Calculated properties

* trigonal CsHgTlCl6 in P312, no. 149: MACE-MPA-0 (machine-learned potential) lowest optical phonon at the zone centre (negative if imaginary) 21.94 cm⁻¹
* MnFeAs in P-62m, Ge substituting for As (next to 6 Fe and 3 Mn), 1 in 9: HSE06 (remark: doubtful: it includes the strain energy of another functional's geometry) substitution energy -0.11 eV